- barium tetragermanate (P321, #150), +1.6% biaxial strain in the (11-20) plane, other dimensions held: r2SCAN+rVV10 calculated band gap E_g 3.9 eV